Relaxed structures from a DFT study of Ag on Si's site in SiC (P63mc); 4H polytype, on the hexagonal site of Si

They can include metastable forms, forms that only their symmetry keeps from distorting, and reference structures, such as a clean host or a free molecule. Many lattices were held, and may come from another functional. Learned potentials proposed many of the starting structures, and made any amorphous part.

A supercell with the defect (1 Ag, 80 C and 79 Si atoms, net moment 3 μB), relaxed in HSE06:
160
Lattice="-6.1558 10.6622 0 7.6948 -2.6655 -10.0772 -12.3116 -5.3311 0" pbc="T T T"
Si -6.156 -0.003 -10.076
Si 3.077 -0.004 -10.075
Si 4.615 2.662 -10.075
Si -0.002 5.331 -10.075
Si 3.077 5.331 -10.075
C 1.333 -2.548 -8.275
C 4.828 -2.543 -8.274
C -3.08 5.093 -8.275
C -6.136 -5.305 -8.188
C -3.076 -5.328 -8.189
C -7.698 -2.665 -8.185
C -4.621 -2.658 -8.188
C -1.57 -2.663 -8.191
C -9.232 0 -8.185
C -6.16 -0.008 -8.186
C -3.08 0 -8.188
C -0.015 0.017 -8.191
C 3.078 0.003 -8.184
C -4.628 2.639 -8.189
C -1.531 2.645 -8.191
C -10.739 2.67 -8.188
C -7.685 2.665 -8.187
C 1.54 2.667 -8.186
C -6.157 5.33 -8.188
C 0.003 5.331 -8.184
Si -4.611 -6.216 -7.558
Si -3.093 -3.553 -7.559
Si -0.036 -3.556 -7.556
Si -6.154 -3.541 -7.557
Si -7.697 -0.893 -7.557
Si -4.619 -0.887 -7.559
Si -1.545 -0.888 -7.559
Si 1.528 -0.862 -7.552
Si 4.633 -0.857 -7.554
Si -9.218 1.777 -7.557
Si -6.16 1.763 -7.557
Si -3.079 1.772 -7.559
Si 0.003 1.779 -7.555
Si 3.077 1.779 -7.556
Si -7.695 4.442 -7.56
Si -4.636 4.413 -7.554
Si -1.522 4.421 -7.552
Si 1.541 4.442 -7.557
Ag -3.076 7.108 -7.564
Si 0.036 7.107 -7.554
C -7.693 -6.217 -5.662
C -9.236 -3.555 -5.661
C -6.157 -3.551 -5.662
C -3.082 -3.554 -5.663
C -10.775 -0.889 -5.663
C -7.697 -0.89 -5.663
C -4.618 -0.888 -5.663
C -1.541 -0.888 -5.663
C 1.536 -0.887 -5.66
C -12.307 1.779 -5.66
C -9.231 1.777 -5.663
C -6.157 1.774 -5.663
C -3.079 1.777 -5.663
C -0.001 1.777 -5.661
C -10.771 4.443 -5.663
C -7.694 4.443 -5.666
C -4.619 4.437 -5.659
C -1.54 4.44 -5.661
C -6.162 7.109 -5.661
C -3.079 7.107 -5.417
Si -6.153 -5.328 -5.041
Si -7.696 -2.666 -5.04
Si -4.618 -2.663 -5.041
Si -1.543 -2.664 -5.039
Si -9.235 0 -5.043
Si -6.157 -0.001 -5.041
Si -3.078 0.001 -5.041
Si -0.001 0.001 -5.039
Si 3.079 0 -5.038
Si -13.828 2.678 -5.012
Si -10.767 2.668 -5.039
Si -7.692 2.668 -5.043
Si -4.618 2.662 -5.038
Si -1.539 2.665 -5.04
Si 1.539 2.666 -5.038
Si -9.231 5.332 -5.043
Si -6.155 5.332 -5.038
Si -3.079 5.306 -5.01
Si -0.001 5.333 -5.038
Si -4.639 8.009 -5.011
C -7.696 -2.668 -3.151
C -4.617 -2.667 -3.152
C -9.238 -0.002 -3.156
C -6.158 -0.001 -3.152
C -3.076 0 -3.151
C 0.003 -0.002 -3.152
C -7.693 2.669 -3.156
C -1.538 2.668 -3.152
C -12.312 5.329 -3.154
C -9.229 5.329 -3.156
C -9.232 -5.333 -3.148
C -10.773 -2.666 -3.149
C -12.313 0.001 -3.149
C -13.838 2.671 -3.122
C -10.77 2.666 -3.149
C -4.617 2.663 -3.149
C -6.155 5.33 -3.148
C -3.079 5.315 -3.121
C -7.696 7.997 -3.149
C -4.63 8.003 -3.121
Si -10.77 -4.443 -2.52
Si -7.692 -4.444 -2.52
Si -12.31 -1.776 -2.52
Si -9.233 -1.777 -2.521
Si -6.158 -1.779 -2.526
Si -3.077 -1.778 -2.524
Si -13.849 0.887 -2.512
Si -10.773 0.89 -2.522
Si -7.702 0.892 -2.535
Si -4.617 0.888 -2.524
Si -1.53 0.893 -2.531
Si -3.077 3.543 -2.507
Si -15.388 3.555 -2.512
Si -12.302 3.558 -2.509
Si -9.23 3.554 -2.523
Si -6.154 3.553 -2.52
Si -10.77 6.212 -2.534
Si -7.694 6.22 -2.52
Si -4.618 6.218 -2.511
Si -6.164 8.89 -2.507
C -7.712 0.898 -0.651
C -10.765 -4.442 -0.624
C -12.307 -1.773 -0.625
C -9.231 -1.776 -0.624
C -6.156 -1.778 -0.63
C -13.851 0.886 -0.618
C -10.776 0.89 -0.626
C -4.616 0.889 -0.628
C -1.518 0.9 -0.647
C -3.076 3.548 -0.613
C -15.388 3.554 -0.617
C -12.308 3.552 -0.617
C -9.232 3.554 -0.628
C -6.154 3.553 -0.622
C -13.846 6.219 -0.623
C -10.771 6.199 -0.65
C -7.693 6.22 -0.622
C -4.617 6.219 -0.616
C -9.232 8.884 -0.628
C -6.158 8.888 -0.613
Si -12.305 -5.328 -0.001
Si -13.844 -2.664 -0.001
Si -10.77 -2.665 -0.003
Si -7.693 -2.666 -0.002
Si -12.312 0.001 -0.001
Si -9.239 0.001 -0.006
Si -6.171 0.007 -0.036
Si -3.061 0.009 -0.036
Si -10.771 2.665 -0.001
Si -7.698 2.666 -0.007
Si -15.385 5.331 0
Si -12.31 5.326 -0.002
Si -9.233 5.327 -0.007
Si -6.157 5.329 0.001
Si -10.774 7.978 -0.036

A supercell with the defect (1 Ag, 80 C and 79 Si atoms, net moment 1 μB), relaxed in HSE06:
160
Lattice="-6.1558 10.6622 0 7.6948 -2.6655 -10.0772 -12.3116 -5.3311 0" pbc="T T T"
Si -4.634 2.652 -10.051
Si 1.543 2.664 -10.076
Si -3.076 5.344 -10.055
Si -1.523 2.654 -10.049
C -6.157 -5.33 -8.191
C -3.076 -5.331 -8.191
C -7.696 -2.666 -8.189
C -4.616 -2.662 -8.192
C -1.537 -2.663 -8.19
C 1.539 -2.664 -8.187
C 4.616 -2.667 -8.192
C -9.235 0 -8.187
C -6.163 0.001 -8.194
C -3.074 0.005 -8.195
C 0.002 0 -8.186
C 3.074 0.001 -8.193
C -10.775 2.665 -8.189
C -7.699 2.661 -8.192
C -4.633 2.657 -8.16
C -1.522 2.659 -8.158
C 1.542 2.665 -8.184
C -6.151 5.333 -8.193
C -3.076 5.344 -8.163
C 0 5.332 -8.186
Si -4.618 -6.221 -7.564
Si -6.158 -3.552 -7.565
Si -3.076 -3.552 -7.567
Si 0 -3.554 -7.56
Si -7.697 -0.89 -7.559
Si -4.618 -0.876 -7.577
Si -1.54 -0.887 -7.56
Si 1.537 -0.889 -7.558
Si 4.61 -0.891 -7.571
Si -9.237 1.777 -7.558
Si -3.078 1.779 -7.553
Si 3.079 1.776 -7.558
Si -7.689 4.438 -7.573
Si -4.617 4.441 -7.553
Si -1.537 4.443 -7.55
Si 1.538 4.442 -7.556
Si -0.002 7.109 -7.558
Si -6.166 1.772 -7.549
Si 0.008 1.773 -7.543
Si -3.079 7.115 -7.547
C -7.714 -6.229 -5.686
C -9.234 -3.555 -5.661
C -6.158 -3.552 -5.67
C -3.077 -3.551 -5.672
C -10.773 -0.888 -5.66
C -7.696 -0.889 -5.662
C -4.618 -0.862 -5.694
C -1.542 -0.887 -5.663
C 1.532 -0.89 -5.663
C -12.314 1.779 -5.661
C -9.237 1.778 -5.661
C -6.162 1.777 -5.658
C -3.076 1.783 -5.659
C 0.004 1.775 -5.652
C -10.773 4.443 -5.668
C -7.679 4.434 -5.686
C -4.615 4.443 -5.66
C -1.537 4.446 -5.657
C -6.158 7.108 -5.663
C -3.082 7.11 -5.656
Si -6.169 -5.337 -5.07
Si -4.616 -2.642 -5.089
Si -9.221 5.328 -5.076
Si -10.77 -2.665 -5.035
Si -7.695 -2.665 -5.039
Si -1.539 -2.663 -5.041
Si -12.31 0.003 -5.037
Si -9.234 0.001 -5.039
Si -6.158 0.004 -5.044
Si -3.077 0.009 -5.043
Si -0.002 0 -5.036
Si 3.071 -0.001 -5.042
Si -10.774 2.668 -5.038
Si -7.695 2.666 -5.042
Si -4.618 2.667 -5.04
Si -1.535 2.669 -5.037
Si -6.151 5.331 -5.041
Si -3.076 5.332 -5.037
Si -4.62 7.998 -5.037
Si -1.543 7.996 -5.038
C -4.608 -2.408 -3.256
C -9.266 -5.334 -3.151
C -6.162 0.021 -3.154
C -3.065 0.03 -3.152
C -7.682 2.652 -3.153
C -12.515 5.214 -3.229
C -9.033 5.226 -3.235
C -6.127 5.33 -3.151
C -10.773 -2.665 -3.146
C -7.698 -2.666 -3.148
C -12.308 0.001 -3.148
C -9.234 -0.001 -3.148
C -0.008 0 -3.147
C -13.868 2.639 -3.149
C -10.774 2.666 -3.147
C -4.615 2.666 -3.149
C -1.533 2.675 -3.148
C -3.074 5.324 -3.149
C -7.691 7.999 -3.15
C -4.62 7.994 -3.148
Si -10.787 -4.442 -2.519
Si -7.73 -4.444 -2.514
Si -12.308 -1.772 -2.519
Si -9.236 -1.776 -2.518
Si -6.177 -1.755 -2.514
Si -3.052 -1.743 -2.519
Si -13.852 0.876 -2.519
Si -10.771 0.889 -2.519
Si -7.699 0.888 -2.516
Si -4.614 0.895 -2.52
Si -1.533 0.904 -2.519
Si -12.329 3.529 -2.515
Si -9.226 3.533 -2.512
Si -15.394 3.551 -2.521
Si -6.15 3.555 -2.52
Si -3.075 3.553 -2.52
Ag -10.776 6.228 -2.524
Si -7.658 6.225 -2.512
Si -4.601 6.219 -2.518
Si -6.153 8.888 -2.518
C -10.776 -4.443 -0.623
C -12.309 -1.776 -0.624
C -9.231 -1.777 -0.623
C -6.153 -1.776 -0.624
C -13.85 0.885 -0.623
C -10.77 0.89 -0.624
C -7.693 0.888 -0.622
C -4.616 0.889 -0.624
C -1.538 0.891 -0.623
C -12.316 3.549 -0.621
C -15.392 3.553 -0.626
C -9.228 3.553 -0.622
C -6.155 3.554 -0.624
C -3.077 3.553 -0.623
C -13.855 6.216 -0.62
C -7.69 6.218 -0.619
C -4.613 6.219 -0.622
C -9.232 8.887 -0.625
C -6.156 8.885 -0.622
C -10.774 6.21 -0.389
Si -10.773 -2.666 -0.004
Si -7.693 -2.668 -0.003
Si -12.311 0 -0.004
Si -9.233 0 -0.002
Si -6.155 0 0
Si -3.078 0 -0.003
Si -0.002 -0.001 -0.001
Si -13.857 2.662 -0.005
Si -10.772 2.668 -0.005
Si -7.692 2.664 0.001
Si -4.618 2.666 -0.004
Si -1.538 2.666 -0.003
Si -15.395 5.327 -0.003
Si -3.078 5.329 -0.002
Si -7.695 7.995 0.001
Si -4.618 7.995 -0.001
